Calculated properties

| Crystal | Case | Functional | Remark | Transition level above valence band of InP (+3/+1) [eV] | Transition level above valence band of InP (+1/0) [eV] |
|---|---|---|---|---|---|
| a P vacancy near the interface of Al2O3 on In-terminated InP(001) | 1.9 Å into the InP from interface 2, the lower cation-terminated (001) face of InP against Al2O3, at a site bonded to 4 In | TASK | one site in one model; the defect moves or rebonds away from this site; includes a wider rearrangement of the stack; the same calculation in HSE06 missed its lab check | 0.85 | 1.75 |